Calculated properties

HSE06 on r2SCAN geometries predicts that a knocked-on gallium atom in GaN (P6<sub>3</sub>mc, #186) (WZ, PKA coordinated by 4 N, 192 atoms, 0 K, recoil ≈3° off a bond axis and toward that neighbor, 3° to a PKA→bonded neighbor vector, 108° to c, impact parameter b = 0.1 Å for N 1.9 Å downrange, single run, E<sub>PKA</sub> = 27.1 eV) (remark: not checked against measurements) has an energy stored in the relaxed damage of 14.13 eV.
B3LYP-D4/C-PCM with no outer waters predicts that [Ce(C<sub>4</sub>H<sub>4</sub>O<sub>4</sub>)(H<sub>2</sub>O)<sub>8</sub>]⁺ in aqueous solution (capped square antiprismatic, doublet, ligand bound by 1 carboxyl O; ligand, in any protonation state: succinate) has a O-H bond length of the most positive H of 0.970 Å, a zero-point energy of 724.1 kJ/mol and a coordination number of Ce of 9.
rev-vdW-DF2 gives Ir(acac)3(ads) → Ir(acac)2(ads) + acac(ads) on acac-precovered Ir(111) (1.9 acac/nm²) (1.61 nm² cell, acac: acetylacetonate) (remark: this method missed its lab check on clean surfaces' barriers; an adsorbed state may be short-lived; the barrier may be too high, as the path starts above the reactants' lowest state; DFT didn't follow the whole path) an activation barrier from the adsorbed reactant of 2.05 eV.
optB88-vdW//rev-vdW-DF2 gives SiH2F2 adsorbed on Si-terminated HfSi(210) (axes b < c < a) (remark: the same calculation in rev-vdW-DF2 missed its lab check on binding energies; some starts fell apart, so it may be short-lived) a harmonic free energy of adsorption at 10 Pa (200 °C) of -0.03 eV, a harmonic free energy of adsorption at 10 Pa (300 °C) of 0.23 eV and a harmonic free energy of adsorption at 10 Pa (400 °C) of 0.49 eV.
r2SCAN+rVV10 gives one CO molecule on suspended graphene containing a single-ring six-atom hole (in the van der Waals well) (remark: the molecule can also react with the sheet) a O-C bond length in the molecule of 1.136 Å, a largest displacement of an atom of the sheet of 0.02 Å, a net spin moment of 0.00 μB, a size of the largest atomic moment that opposes the main one (in its PAW sphere) of 0.58 μB and a size of the largest atomic moment (in its PAW sphere) of 0.58 μB.
HISS + transition-state theory with a kT/h prefactor gives an In dangling bond (back-bonded to two P and one O) near the Al<sub>2</sub>O<sub>3</sub>/In-terminated InP(001) interface (0.4 Å into the InP from interface 2, the lower cation-terminated (001) face of InP against Al2O3, total charge 0, reaction: In• + NH3 → In-NH2 + H) (remark: one path at one site in one model; the released atom ends up bonded, not free; not checked against measurements) a log10 of the zero-point-corrected reverse rate per second (at 125 °C) of 2.0 and a log10 of the zero-point-corrected reverse rate per second (at 400 °C) of 6.7.
r2SCAN ΔSCF predicts that an O atom (neighbours Ga at 1.85 Å (which has 3 O), Ga at 1.86 Å (4 O), Ga at 1.97 Å (5 O); 2.76 Å from the defect) at interstitial H (charge -1; as H on metal; nearest metals Ga at 1.6 Å, In at 2.3 Å, Ga at 3.0 Å, In at 3.1 Å and Ga at 3.2 Å) in amorphous ternary oxide containing indium and gallium in a mole ratio of 1 to 5 (remark: not checked against measurements; a learned potential made the glass; usually not the lowest form at this charge; without the cell's charged background, about 0.2 eV higher per unit of positive charge) has a core-level O 1s binding-energy shift (relative to its element's mean in the defect-free film) of 0.19 eV.
r2SCAN ΔSCF on r2SCAN+rVV10 geometries gives an O atom (in C9H17N2O3Zr; bonded to O and C; accepting an H bond from O) of the adsorbed product of the step O-Zr(C5H5)(NMe2)2* + O3 → O-Zr(C5H5)(NMe2)(NMeCH2-OOOH)* (earlier: ZrCp(NMe2)3 binds at O-H and loses NMe2 as HNMe2) on α-cristobalite SiO2(101) with 4.9 single silanols per nm² (coverage 0.61 per nm²) (remark: not checked against measurements; the product may have lower forms; less sure, as electrons probably drifted into a level that the hole pulls down) a core-level O 1s binding-energy shift (relative to O bonded to O in gaseous O3) of -2.59 eV and a final-state (screening) part of the O 1s shift (relative to O bonded to O in gaseous O3) of -1.97 eV.
HSE06-D3(BJ)//r2SCAN+rVV10 gives the etch step (*N)2SiF2 + HCl(g) → (*N)SiClF2 + *NH (HCl breaking the Si-N back bond; once the site has reacted with 1 HF) on amorphous Si3N4 with 4.3 NH2 and 4.3 NH per nm² (at the Si that starts bonded to F at 1.59, F at 1.61, N at 1.73 and N at 1.75 Å, whose 1.73 Å bond breaks, 1.16 nm² cell) (remark: r2SCAN+rVV10 missed its lab check on barriers; a higher saddle may lie on the way; a proton is already shared or passed in the adsorbed state; its edge-sharing tetrahedra may be unusually reactive; one patch of a glass that a learned potential made; one site of one small amorphous model; the surface is metastable, as it has a lower form) an activation barrier (from the adsorbed state) of 1.88 eV.
RPBE//rev-vdW-DF2 predicts that the reaction Hf(NH3)CpCl* → HfCpCl* + NH3* on Hf/N-terminated HfN(100) (remark: this method puts whole depositions too far uphill) has a reaction energy (each species adsorbed separately) of -0.70 eV.
r2SCAN+rVV10 predicts that the reaction Zn-O + CH3OH → Zn-OCH3 + H-O of one molecule with one Zn-O bond in a-Zn<sub>2</sub>SiO<sub>4</sub> (at one 1.94 Å bond picked for a low transition state, with the attacked Zn bonded to 4 O, and the leaving O to 1 Si and 2 Zn at angles of 91° and 164° to the bond, at the transition state) (remark: a learned potential made the glass; other bonds change too; the attacked bond doesn't fully break) has a Bader charge of the attacked Zn of 1.39 e, a Bader charge of the leaving O of -1.50 e, a Bader charge of the molecule's O of -1.20 e and a Bader charge of the transferred H of 0.66 e.
r²SCAN predicts that a free-standing 0.65 nm diameter [110] nanowire of Ta2Si (I4/mcm) (18 atoms per repeat, as Ta12Si6) (remark: magnetic here, unlike the bulk, perhaps spuriously) has a calculated band gap of 0.12 eV. Experiment gives undoped Ta2Si (I4/mcm) a band gap of 0 eV (metallic, no gap).
r2SCAN+rVV10 predicts that the ligand transfer F* + HCOOH → HCOO* + HF, which hands HCOO to a top Hf atom (originally bonded to 6 F) on amorphous HfF<sub>4</sub> (in-plane supercell area: 1.39 nm2) (remark: not checked against measurements; one site of one small amorphous model) has an adsorption energy before reaction (negative if bound) of -1.65 eV, a reaction energy (from the separated reactants to the separated products) of -0.18 eV, a reaction energy (from the separated reactants to the adsorbed products, before desorption) of -0.55 eV, a desorption energy of the gaseous product of 0.37 eV and a reaction energy (from the separated reactants to the separated products, in the surface's lowest form found) of -0.37 eV.
optB88-vdW//rev-vdW-DF2 gives ZrBr4 adsorbed on Al-terminated D023-ZrAl3(110) (remark: the same calculation in rev-vdW-DF2 missed its lab check on binding energies) a harmonic free energy of adsorption at 10 Pa (200 °C) of -1.11 eV, a harmonic free energy of adsorption at 10 Pa (300 °C) of -0.83 eV and a harmonic free energy of adsorption at 10 Pa (400 °C) of -0.56 eV.
r2SCAN+rVV10 gives one Si atom on free-standing graphene with a four-atom hole (one C and its three neighbours) (at the penetration transition state) (remark: bonds of the sheet break open; the spin state depends on the k-mesh) a net spin moment of 1 μB.
HSE06 on r2SCAN geometries predicts that an O atom (bonded to 3 In; 3.18 Å from the defect) at interstitial H (charge +1; as a hydroxyl; nearest metals Zn at 2.3 Å, In at 2.6 Å, In at 2.7 Å, In at 2.7 Å and In at 2.8 Å) in amorphous ternary oxide containing indium and zinc in a mole ratio of 2 to 1 (remark: such values missed their lab check; a learned potential made the glass; the structure isn't a minimum in HSE06) has a quadrupole coupling C_Q of ¹⁷O of 3.71 MHz.
LAK on r2SCAN geometries gives an O atom (bonded to 3 Ga; 3.74 Å from the defect) at an O vacancy holding two H (charge +2; as one H on metal and a hydroxyl; the missing O was bonded to 2 Ga and 1 Zn; nearest metals Ga at 1.9 Å, Ga at 2.2 Å, Zn at 2.6 Å, Ga at 3.0 Å and Ga at 3.6 Å) in amorphous 1:4:1 indium-gallium-zinc oxide (remark: such values missed their lab check; a learned potential made the glass) a quadrupole coupling C_Q of ¹⁷O of 4.84 MHz.
r²SCAN gives a metal with a share of the trapped electrons at interstitial H (charge -1; with two electrons trapped on metals) in amorphous 1:1:4 indium-gallium-zinc oxide (remark: such values missed their lab check; a learned potential made the glass; most sites may ionize in a larger cell; some sites aren't minima in HSE06; some sites include a lasting rearrangement of the glass; most sites are probably less stable than at charge +1) a size of the quadrupole coupling C_Q of ⁷¹Ga (mean over 5 sites where that is Ga) of 22.5 MHz, a size of the quadrupole coupling C_Q of ⁷¹Ga (lowest of 5 sites where that is Ga) of 9.7 MHz, a size of the quadrupole coupling C_Q of ⁷¹Ga (highest of 5 sites where that is Ga) of 35.9 MHz and a scatter (1σ) of the size of the quadrupole coupling C_Q of ⁷¹Ga (over 5 sites where that is Ga) of 10.0 MHz.
PBEsol ΔSCF on r2SCAN geometries gives a pair made of a hydrogen interstitial defect and a vacancy on the zinc sublattice in sphalerite (ZnS) (charge -1, atom: Zn with 4 S at 2.27 to 2.38 Å, 3.7 Å from the defect) (remark: such values missed their lab check, which had only other elements) a core-level Zn 2p binding-energy shift (relative to the perfect crystal) of -0.55 eV.
DD-PBE0 on HSE06 geometries gives a pair made of tungsten on the hafnium site and sulfur on the oxygen site in monoclinic HfO<sub>2</sub> (P2<sub>1</sub>/c, #14) (charge +1, spin 1/2, on the O site with 4 Hf at a mean 2.20 Å, about C1 symmetry, nucleus: O with 1 W at 1.95 Å and 2 Hf at 2.10 Å, 1.95 Å from the atom with the most spin) (remark: the sign means little, as η is near 1) a quadrupole coupling eQVzz/h of ¹⁷O of -2.02 MHz.
harmonic transition-state theory on RPBE//rev-vdW-DF2 gives the reaction TiF4* + SiI3* → TiF3* + SiFI3* on Si-terminated C49-TiSi2(021) (axes a < c < b) (remark: the surface itself rearranges; an adsorbate has partly split; further bonds break past the saddle) a log10 of the forward rate constant in s⁻¹ (400 °C, per site at unit coverages) of 9.1.
binary-encounter-Bethe (BEB) theory on G0W0 levels//ωB97X-D3(BJ) gives gaseous NHF (name: fluorohydridonitrogen) (remark: this method missed its lab check) a peak total electron-impact ionization cross section of 3.36 Å².
rev-vdW-DF2 predicts that the reaction Si2Cl6* → SiCl2SiCl3* + Cl* on Si-terminated tetragonal MoSi2(112) precovered with 16.9 Si per nm² (1.24 nm² cell) (remark: this method missed its lab check on clean surfaces' barriers; the surface itself rearranges; the layer rearranges into a lower form than its reference; the layer has a lower arrangement that the search missed; counts from the reactant's rearranged layer; DFT didn't follow the whole path) has an activation barrier from the adsorbed reactant of 0.22 eV.
LAK on r2SCAN geometries predicts that a Zn atom (neighbours O at 1.96, 1.99 and 2.04 Å; H at 1.60 Å; nearest metal In at 3.06 Å; 1.6 Å from the defect) at an O vacancy holding one H (charge -1; as H on metal; the missing O was bonded to 2 In and 2 Zn; nearest metals Zn at 1.7 Å, In at 2.2 Å, Zn at 2.3 Å, In at 2.6 Å and Zn at 3.7 Å) in amorphous 3:1:1 indium-gallium-zinc oxide (remark: such values missed their lab check; a learned potential made the glass; it may ionize in a larger cell; metals trap two of the electrons, and in HSE06 such forms are almost never as stable as charge +1; the sign means little, as η is near 1) has a quadrupole coupling C_Q of ⁶⁷Zn of 19.8 MHz and a field-gradient asymmetry η of 0.98.
r2SCAN on HSE06 geometries gives Hf on Al's site next to Mg on Al's site in α-Al2O3 (R-3c) (charge +1, spin 1/2, about C1 symmetry, nucleus: Al with 6 O at 1.85 to 1.95 Å, 3.28 Å from the atom with the most spin) a net spin on the atom (in its Voronoi cell) of -0.001 electrons.
transition-state theory on r2SCAN+rVV10 gives the reaction O-H* + Si2Cl6 → O-Si(SiCl3)Cl2* + HCl (first ligand exchange; SiCl3 = trichlorosilyl) on Ge(100)-(2×1) with 0.5 ML OH and 0.5 ML H, one of each per dimer, every OH on the same side of the dimer row (1.28 nm² simulation cell) (remark: this method missed its lab check on barriers; a barrierless path may exist; a lower path may exist) a log10 of the rate constant of crossing the barrier in s⁻¹ (from the adsorbed state, 400 °C) of 10.1.
HSE06 predicts that a pair made of a chromium interstitial defect and a substitutional gallium dopant in diamond cubic Si (charge 0, spin 5/2, about C3v symmetry, nucleus: Si with 3 Si at 2.34 to 2.39 Å, 1 Ga at 2.47 Å and 1 Cr at 2.74 Å, 2.74 Å from the atom with the most spin, mean of 3 alike) (remark: the isotropic part lacks core polarization) has an isotropic ²⁹Si hyperfine coupling a of 1.05 MHz and an axial ²⁹Si hyperfine coupling b (A∥ = a + 2b) of -1.53 MHz.
r²SCAN predicts that (111) cleavage with W replacing Rh atoms at the fracture plane in Rh (Fm-3m, #225) (4.0 W atoms/nm² (1 per 4 primitive surface cells), charge-neutral supercell, cleaved between atomic layers 2.19 Å apart) (remark: r2SCAN probably overstates the clean faces' magnetism) has a largest atomic magnetic moment (at a rigid opening of 1.4 Å) of 0.45 μB, a largest atomic magnetic moment (at a rigid opening of 2.2 Å) of 0.50 μB and a largest atomic magnetic moment (rigidly separated, far apart) of 0.45 μB.
HSE06 ΔSCF on r2SCAN geometries gives an O atom (neighbours In at 2.05 Å (which has 5 O), In at 2.06 Å (5 O), In at 2.13 Å (6 O)) in amorphous ternary oxide containing indium and zinc in a mole ratio of 5 to 1 (quenched structure 3, no defects) (remark: not checked against measurements; a learned potential made the glass) a core-level O 1s binding-energy shift (relative to its element's mean in the defect-free film) of -0.31 eV.
r²SCAN gives a pair made of zinc on the gallium site and oxygen on the phosphorus site in zinc-blende GaP (F-43m, #216) (charge 0, atom: Zn with 3 P at 2.29 Å, part of the defect) a Bader charge of Zn (ground state) of 0.63 e.
PBE0-D3(BJ)/SMD//B3LYP-D4 with no outer waters predicts that the aqueous conversion of [Pd(C2H6NO)(H2O)2]⁺ (square planar, singlet, ligand bound by 1 alcohol O and 1 amine N) to [Pd(C2H7NO)(OH)(H2O)]⁺ (square planar, singlet, ligand bound by 1 alcohol OH and 1 amine N, protonated at coordinated alcohol O) (balanced by liquid water; ligand, in any protonation state: ethanolamine) (remark: not checked against measurements) has a standard Gibbs energy change at 25 °C of 7.4 kJ/mol.
r2SCAN-D4/SMD//B3LYP-D4 gives NH<sub>3</sub>-facilitated water attack on cluster-modeled SiGe (Si(GeH<sub>3</sub>)<sub>3</sub>-GeH<sub>3</sub>) with Si-Ge bond rupture in an aqueous medium (3 added explicit waters, c(etchant) = 1 mol/L, along the associative path) (remark: this method missed its lab check) a Gibbs energy of the reactant complex relative to the separated reactants (25 °C) of 28.0 kJ/mol, a Gibbs energy of the first transition state relative to the separated reactants (Si-O forms and H transfer, 25 °C) of 81.8 kJ/mol, a Gibbs energy of the first intermediate relative to the separated reactants (adduct, 25 °C) of 68.5 kJ/mol, a Gibbs energy of the second transition state relative to the separated reactants (Si-Ge breaks, 25 °C) of 83.5 kJ/mol, a Gibbs energy of the second intermediate relative to the separated reactants (with the bond broken and a new group on the center, 25 °C) of 57.8 kJ/mol and a Gibbs energy of the third transition state relative to the separated reactants (H transfer, 25 °C) of 57.6 kJ/mol.